Calculated properties

| crystal | space group | method | result |
|---|---|---|---|
| PtEuSi | Pnma | r2SCAN meta-GGA | volume 19.6 Å³/atom |
| CaLi2 | Fd-3m | r2SCAN meta-GGA | total magnetic moment per atom 0.00 μ_B/atom |
| VLi3S4 | I-42m | HSE06 hybrid DFT | calculated Eg 2.62 eV |
| Co3La2Te | R-3m | r2SCAN meta-GGA | largest site-resolved magnetic moment 1.45 Bohr magnetons; volume magnetization μ0M 0.00 T; modulus of the electron spin polarization P(EF) 0.0 %; energy gain of the FM state over the most stable alternative spin configuration -7 meV per magnetic atom |
| Al4MoTi4Li | P4/m | r2SCAN meta-GGA | largest site-resolved magnetic moment 0.65 Bohr magnetons; volume magnetization μ0M 0.00 T; modulus of the electron spin polarization P(EF) 0.0 %; energy gain of the FM state over the most stable alternative spin configuration -10 meV per magnetic atom |
| LiCl·6H2O | Fmm2 | r2SCAN+D3 | calculated direct gap Eg^dir 5.40 eV |
| AgSi2AsS6 | C2/c | HSE06 hybrid DFT | calculated Eg 1.68 eV |
| U3SrK4O12 | Im-3m | DFT (PBE) | formation energy from the elements -2.83 eV/atom |